First-principles data

Within r²SCAN, TlBi (space group P4/mmm, no. 123) is found to have a magnetic moment of 0.0 μ_B/atom.
MgAl2O4 (space group Pmma) was studied in r²SCAN, where its magnetic moment equals 0.0 μ_B/atom.
Within r²SCAN, CsNa3Th2F12 (space group P-3, no. 147) is found to have a magnetic moment of 0.0 μ_B/atom.
PrFe2B6 (space group Cmmm) was studied in PBE (remark: 4f moments left out), where its magnetic moment equals 0.0 μ_B/atom.